DFT results

Formula, Space group, Case, Functional, Energy per atom referenced to the I4mm-ordered phase with 50% unlike pairs [meV per atom]
tetragonal Pd4W3V5, I4mm, I4mm atomic arrangement with 67% mixed pairs, PET-OMat-S (machine-learned potential), -38.54